First-principles data

| compound | system | method | remark | ⁷¹Ga quadrupolar coupling constant C_Q [MHz] | asymmetry parameter η of the electric field gradient tensor |
|---|---|---|---|---|---|
| Ga-Zn-O in the amorphous phase (Ga:Zn at. ratio 2:1) | Ga atom (bonded to 5 O at 1.83 to 2.17 Å), defect-free, melt-quenched sample 2 | r2SCAN meta-GGA | such values missed their lab check; a learned potential made the glass | -20.3 | 0.26 |